Simulation summary

Formula, Symmetry, System, Method, Result
ordered HfS0.25Se1.75, Cm, "biaxial ε_∥ = -2.4%, (100) plane", LAK, hole mass (harmonic mean over directions) 0.274 m_e
Cs2RbTaSe8, I-42m, -, HSE06@PBE, computed smallest direct gap 1.943 eV
ZrSnSe3Te, -, free-standing 2D crystal, DFT (PBEsol), density of states within about 0.2 eV of the Fermi level 0.175 states/eV per atom
Hf4ZrC4O, R3m, "+1.6% uniaxial strain along [1-100], other dimensions held", DFT (PBE), "density of states within about 0.2 eV of the Fermi level 0.284 states/eV per atom; energy relative to the unstrained cell 4.320 meV/atom; uniaxial stress, positive in tension 6.856 GPa"